[PET-OMAD-S (machine-learned potential)] Cd3Zn2S2Te3 (Imm2): mean atomic volume = 27.6 A^3/atom
[MACE-MPA-0 (machine-learned potential)] (010)-oriented V5Ru6Si surface (Cmmm), 6.3 Å film: γ_surf = 2.28 J/m^2
[r2SCAN meta-GGA] LaMnAl3 (Pm-3m): K_0 = 91 GPa
[vdW-DF-C09] kotulskite (PdTe) (P63/mmc), Ru substituting for Pd, 1 in 16 (remark: doubtful: it includes the strain energy of another functional's geometry): energy of substitution = 1.00 eV
[HSE06+D3(BJ)] HfZr2Se2Te4 (P1), iodine at the tellurium position (I_{Te}) (site 1 of 4), 1 in 16: DOS within ~0.4 eV of E_F = 0.227 states/eV per atom
[HSE06 hybrid DFT] CaAu2In2, thin (100)-oriented layer, about 9 Å thick (on the ordered crystal's own axes), with Si for the outermost In: DOS within ~0.2 eV of E_F = 0.438 states/eV per atom
[HSE06 hybrid DFT] B5P2As2Sb (R3m), Bi substituting for As (site 2 of 2), 1 in 6 (remark: doubtful: it includes the strain energy of another functional's geometry): energy of substitution = 2.51 eV
[r2SCAN meta-GGA] HfRhNi4 (F-43m), Cu substituting for Rh, 1 in 4: unit-cell edge length a = 6.665 Å, average nearest-neighbor distance at the 16-coordinate dopant site = 2.790 Å, atomic volume change ΔΩ/Ω_0 = -0.315 %
[HSE06 hybrid DFT] LaPt4Al3 (R-3m), zinc at the aluminum position (Zn_{Al}) (8-fold site), 1 in 21: energy of substitution = 1.16 eV
[r2SCAN meta-GGA] Rb2ScAgF6 (R-3), cadmium at the scandium position (Cd_{Sc}), 1 in 4: unit-cell edge length a = 6.239 Å, lattice parameter c = 15.14 Å, average nearest-neighbor distance at the 6-coordinate dopant site = 2.197 Å, atomic volume change ΔΩ/Ω_0 = -0.242 %
[HSE06 hybrid DFT] (100)-oriented CoPtNi2 surface (I4/mmm), 9.0 Å film: workfunction = 4.44 eV
[HSE06+D3] Cu2SnBr6 (R-3), two-dimensional structure, 4 layers: ionization potential (IP) = 6.75 eV
[r²SCAN+D3(BJ)] NbWMoSe6 (Cm), arsenic at the selenium position (As_{Se}) (site 3 of 6), 1 in 18: unit-cell edge length a = 12.83 Å, lattice constant b = 3.359 Å, lattice parameter c = 10.01 Å, average nearest-neighbor distance at the 3-coordinate dopant site = 2.547 Å, atomic volume change ΔΩ/Ω_0 = -0.479 %
[rVV10] Na2ZrCl6 (sodium zirconium chloride) (R-3), two-dimensional structure, 1 layer: electron affinity χ = 4.52 eV
[DFT (PBEsol)] (110)-oriented Mn2FeAl3 surface (P4/mmm), 8.0 Å film: workfunction = 4.72 eV
[SevenNet-0 (machine-learned potential)] BaCa2Zn11 (Immm): K_0 = 46 GPa
[N12] M'-LuTaO4 (P2/c), Cd substituting for Lu, 1 in 4: calculated largest energy gap near the Fermi level = 4.263 eV, calculated highest occupied to lowest unoccupied eigenvalue gap = 0.000 eV
[r2SCAN meta-GGA] Sc3Ni3LiZn2Al3 (Imm2): K_0 = 110 GPa
[HSE06 hybrid DFT] WIr3Co2, (110) film, about 8 Å thick (on the ordered crystal's own axes), with Ni for the outermost Co: magnetic moment = 0.70 μB per atom
[DFT (PBEsol)] RuB2, (110) film, about 7 Å thick, with Al for the outermost B: DOS within ~0.2 eV of E_F = 0.213 states/eV per atom
[optPBE-vdW] (101)-oriented NaFeP surface (P4/nmm), 16.4 Å film: workfunction = 4.19 eV
[HSE06 hybrid DFT] (110)-oriented Ru2RhAl3 surface (P4/mmm), 4.2 Å film (remark: doubtful: it includes the strain energy of another functional's geometry): γ_surf = 2.56 J/m^2
[r2SCAN meta-GGA] Ti3Ru2Cu (P4/mmm): unit-cell edge length a = 3.062 Å, lattice parameter c = 9.189 Å
[PBEsol+U] (100)-oriented AgZnVO4 surface (I-4), 10.1 Å film: calculated band gap = 2.29 eV
[HSE06 hybrid DFT] K2Cd3SnP4 (Cm), (010) surface, 8.6 Å film: electron affinity χ = 3.38 eV
[MVS] Cs2U2HfTiTe10 (P2/m): DOS within ~0.4 eV of E_F = 0.422 states/eV per atom, near-E_F spin polarization = 33.77 %, largest on-site spin moment = 2.496 μB
[DFT (PBEsol)] CsOsNO3 (Pnma), fluorine at the oxygen position (F_{O}) (3-fold site), 1 in 12: net spin magnetic moment per cell = 1 μB, largest on-site spin moment = 0.291 μB
[DFT-LDA] (010)-oriented CaBiO3 surface (P21/c), 12.0 Å film: ionization potential (IP) = 5.78 eV
[DFT-LDA] MgNi2 (Fd-3m), silver at the nickel position (Ag_{Ni}), 1 in 16: energy of substitution = 0.60 eV
[r2SCAN meta-GGA] Ta8Pd, (100) film, about 10 Å thick, with Ti for the outermost Ta: calculated band gap = 0.00 eV
[optB88-vdW] NbVW2 (F-43m), iron at the tungsten position (Fe_{W}) (next to 4 V and 4 W), 12.5% Fe: DOS within ~0.4 eV of E_F = 0.726 states/eV per atom
[PET-OMAD-S (machine-learned potential)] CaRhSi (P4/nmm), (100) surface, 10.2 Å film: γ_surf = 1.20 J/m^2